Calculated properties

1. CaGeO3 (space group C2/c): Boltzmann equation in r2SCAN r2SCAN coherence fraction κC/(κP + κC) at 300 K 10.1 %, ratio of maximum to minimum directional lattice thermal conductivity at 300 K from the Boltzmann transport equation with the r2SCAN functional 1.72, smallest eigenvalue of the κL tensor at 300 K (r2SCAN-BTE) 3.74 W m-1 K-1, mode-averaged phonon linewidth normalized by frequency at 300 K with the r2SCAN meta-GGA 1.8 %, direction-averaged lattice contribution to the thermal conductivity at 300 K from Boltzmann transport theory at the r2SCAN level 4.92 W m-1 K-1
2. Sc3SiS2 (space group Immm): G0W0 from r2SCAN G0W0 quasiparticle lifetime of electrons 2 eV above the Fermi level 4.6 fs, G0W0 electron inelastic scattering length at 2 eV 1.3 nm, G0W0 electron inelastic scattering length at 5 eV 0.5 nm, G0W0 quasiparticle lifetime of holes 2 eV below the Fermi level 8.7 fs, G0W0 hole inelastic mean free path at 2 eV 2.34 nm
3. Pd2Ga (space group Pnma): r²SCAN net magnetization 0.0 μB per atom
4. brownmillerite-type Sr2In2O5: r2SCAN, of the electrons alone, at long wavelengths birefringence Δn 0.039, refractive index 1.965
5. Ba3Sr3Bi2N2 (space group P63/mmc): r2SCAN+rVV10 V/N 31 Å³/atom
6. PbZrO4 (space group I41/a): DD-r2SCANH with spin-orbit coupling calculated electronic band gap 3.4 eV
7. HfZr2C2 (space group C2/m): r²SCAN shear elastic modulus 114 GPa, elastic modulus 279 GPa
8. CaZn2As2 (space group P-3m1): HSE formation energy -0.8 eV per atom
9. Ca2VO3 (space group Immm): r²SCAN bulk elastic modulus 123 GPa
10. aluminum nitride (AlN): r2SCAN with independent particles and HSE06's gap Abbe number (νd) 44.9, variation of the optical absorption onset with polarisation 0.24 eV, independent-particle electronic dielectric constant 3.97, theoretical maximum solar cell efficiency for a film 500 nm thick 0.0 %, absorption coefficient at 589 nm 0.00 per μm [observed: electronic permittivity 4.6]
11. SrMg4Tl2 (space group P42/mnm): r²SCAN V/N 26 Å³/atom
12. lithium metagermanate (Li2GeO3) (space group Cmc21): r²SCAN highest principal lattice thermal conductivity (LTC) at 300 K from an r2SCAN phonon BTE calculation 17.20 W m-1 K-1